Calculated properties

| compound | symmetry | functional | bulk modulus [GPa] |
|---|---|---|---|
| orthorhombic Y$_{2}$Sc$_{2}$InN$_{5}$ | Immm, no. 71 | PBEsol | 184 |
| monoclinic In$_{2}$Ga$_{2}$P$_{2}$SbAs | P2, no. 3 | MACE-MPA-0 (machine-learned potential) | 59 |
| triclinic HgIn$_{2}$SeTe$_{3}$ | P1, no. 1 | PET-OMat-S (machine-learned potential) | 21 |
| Ga2AlPSb2 | P3m1 | PBEsol | 59 |
| Nb2CuC | R-3m | HSE06 | 170 |
| tetragonal Sc$_{4}$ZrO$_{4}$ | I4/m, no. 87 | SevenNet-0 (machine-learned potential) | 160 |
| orthorhombic ordered Hf$_{0.5}$Zr$_{0.5}$Al | Amm2, no. 38 | PBEsol | 118 |
| rhombohedral AgCu$_{2}$Sn$_{4}$ | R-3m, no. 166 | PBEsol | 79 |
| trigonal In$_{4}$GaAlP$_{6}$ | P3m1, no. 156 | PET-OMAD-S+D3(BJ) (machine-learned potential) | 74 |
| tetragonal Rh$_{2}$PtGa | P4/mmm, no. 123 | PET-OMat-S (machine-learned potential) | 207 |
| monoclinic W$_{3}$Ni$_{2}$ | C2/m, no. 12 | EAM (force field) | 190 |
| orthorhombic Ca$_{2}$GeO$_{4}$ | Ama2, no. 40 | rigid-ion Morse (force field) | 77 |